First-principles data

| Crystal | System | Theory | Remark | in-plane dipole moment per unit area (2D polarization) [pC/m] | Z_eff per metal atom over its polar displacement [e] |
|---|---|---|---|---|---|
| an SnS-type monolayer of Ge2STe (Ge and S above, Ge and Te below) | relaxed from a polar start | DFT (LDA) | not checked against measurements; the polarization's branch is taken from another method; another form is lower than the polar one | 359 | 5.5 |